{"formula": "thiospinel copper thiochromite", "case": "at p = 1.5 GPa", "xc": "PBEsol", "density of states within about 0.4 eV of the Fermi level [states/eV per atom]": 0.430, "spin polarisation near the Fermi level [%]": 79.76, "largest spin moment on one atom [μB]": 2.468}
{"formula": "Nb4S6SeTe", "sg": "#156", "xc": "rev-vdW-DF2", "remark": "doubtful", "density of states within about 0.4 eV of the Fermi level [states/eV per atom]": 0.733}
{"formula": "lacunar spinel Mo4AlS8", "sg": "#216", "case": "+0.75% (001) biaxial strain", "xc": "LDA", "remark": "doubtful: the average over energy may be far from the value at the Fermi level itself, and can even change the other way", "density of states within about 0.4 eV of the Fermi level [states/eV per atom]": 0.372}
{"formula": "RuCoSi4", "sg": "#166", "xc": "vdW-DF-cx", "density of states within about 0.4 eV of the Fermi level [states/eV per atom]": 0.398}
{"formula": "VW2NbS8", "sg": "#25", "xc": "PBE", "density of states within about 0.4 eV of the Fermi level [states/eV per atom]": 0.295, "spin polarisation near the Fermi level [%]": -15.24}
{"formula": "Mg4Hg3O7", "sg": "R-3m", "xc": "PBEsol", "remark": "doubtful", "density of states within about 0.4 eV of the Fermi level [states/eV per atom]": 0.062}
{"formula": "aluminium(II) oxide", "sg": "#216", "xc": "LDA", "density of states within about 0.4 eV of the Fermi level [states/eV per atom]": 0.376}
{"formula": "SrIrCd4", "sg": "#51", "case": "+1.5% (001) biaxial strain", "xc": "PBEsol", "density of states within about 0.4 eV of the Fermi level [states/eV per atom]": 0.444, "energy relative to the unstrained cell [meV/atom]": 2.443, "mean in-plane stress, positive in tension [GPa]": 1.172}